Within PBEsol, a (100)-oriented surface of ZrCo2As2 in P4/nmm (5.9 Å film) is found to have a net magnetization of 0.10 Bohr magnetons per atom.

MnPd2Sn in Fm-3m was studied in r2SCAN, where its net magnetization equals 1.09 Bohr magnetons per atom. When MnPd2Sn (Fm-3m) is measured, the saturation moment per atom is 1.05 μB.

Within PBEsol, the (010) surface of La2ScTiO6 in P21/c (5.7 Å film) is found to have a net magnetization of 0.10 Bohr magnetons per atom.

A (110)-oriented surface of CoPtZn2 in Fm-3m (6.2 Å film) was studied in HSE03, where its net magnetization equals 0.47 Bohr magnetons per atom.

Within HSE06, the (100) surface of YFeIrSi2 in I-4m2 (6.0 Å film) is found to have a net magnetization of 0.57 Bohr magnetons per atom.

A (10-10)-oriented surface of FePt5 in P-62m (8.2 Å film) was studied in r2SCAN, where its net magnetization equals 0.95 Bohr magnetons per atom.

Within PBEsol, MgV4S8 in F-43m is found to have a net magnetization of 0.45 Bohr magnetons per atom.

BaSr2IrO6 in C2/m was studied in HSE06, where its net magnetization equals 0.30 Bohr magnetons per atom.

MnRu5Al10 in I4mm was studied in PBEsol, where its net magnetization equals 0.10 Bohr magnetons per atom.

Within PBEsol, the (10-10) surface of MnSe in P63mc (10.8 Å film) (remark: not the ground state; doubtful: the k-mesh, or the interpolation on it, may be too coarse) is found to have a net magnetization of 2.47 Bohr magnetons per atom.

Mn9Si2Ge in P-3m1 was studied in r2SCAN, where its net magnetization equals 2.22 Bohr magnetons per atom.

Within vdW-DF-C09, Ca2IrRhO6 in C2/m is found to have a net magnetization of 0.00 Bohr magnetons per atom.

A (11-20)-oriented surface of RbNiBr3 in P6_3/mmc (14.5 Å film) was studied in PBEsol (remark: not the ground state), where its net magnetization equals 0.40 Bohr magnetons per atom.

Within r2SCAN, a (101)-oriented surface of CoIn2 in I4/mcm (6.3 Å film) (remark: doubtful: the cells may differ in a second way, such as a distortion that only some of them made, so their differences needn't come from the stated change) is found to have a net magnetization of 0.37 Bohr magnetons per atom.

Within rev-vdW-DF2, Mg2VBr6 in C2/m is found to have a net magnetization of 0.33 Bohr magnetons per atom.

A (101)-oriented surface of CrPt in P4/mmm (13.0 Å film) was studied in PBEsol (remark: not the ground state; doubtful: the cells may be in different spin or electronic states, so their differences needn't come from the stated change), where its net magnetization equals 0.08 Bohr magnetons per atom.

Within r2SCAN, Co2Pd2Ni5 in C2/m is found to have a net magnetization of 0.92 Bohr magnetons per atom.

A (110)-oriented surface of RhNi4 in I4/mmm (7.2 Å film) was studied in r2SCAN, where its net magnetization equals 0.85 Bohr magnetons per atom.

Within r2SCAN, BaRuCoO5 in C2/c (remark: doubtful) is found to have a net magnetization of 0.13 Bohr magnetons per atom.

Within PBEsol, a thin film exposing the (110) face of CrRuIrGa (about 10 Å thick) (remark: not the ground state) is found to have a net magnetization of 0.46 Bohr magnetons per atom.

The (100) surface of FePtNi2 in I-4m2 (5.4 Å film) was studied in HSE06, where its net magnetization equals 1.42 Bohr magnetons per atom.

A (100)-oriented surface of SrLaNiO4 in I4mm (9.5 Å film) was studied in HSE12, where its net magnetization equals 0.14 Bohr magnetons per atom.

double perovskite Ba2HoNbO6 was studied in HSE06, where its net magnetization equals 0.40 Bohr magnetons per atom.

Within PBEsol, FrCsMn2Br6 in P-6m2 (remark: not the ground state) is found to have a net magnetization of 1.00 Bohr magnetons per atom.